Simulation summary

crystal	space group	system	functional	result	measured
hcp Pt	P6_3/mmc	(11-20) slab, 8.3 Å film	PBE	density of states N(E) averaged over approximately EF ± 0.2 eV 2.147 states/eV per atom	-
tetragonal ordered Hf0.5Zr0.5O2	P-4m2	neutral V_Hf defect, 24-atom cell, from the pure elements	SevenNet-l3i5+D3(BJ) (machine-learned potential)	formation energy E_f 16.75 eV	-
cubic SbNa3	Fm-3m	(110) slab, 10.7 Å film	r2SCAN	computed E_gap 0.68 eV	SbNa3 (hexagonal, Na3As type, P63/mmc): band gap = 1.1 eV (n-type)
TaNb5As3P3	C2	S substituting for P (next to 6 Nb), 1 in 9	PET-OMat-S (machine-learned potential)	ΔE_sub -0.06 eV	-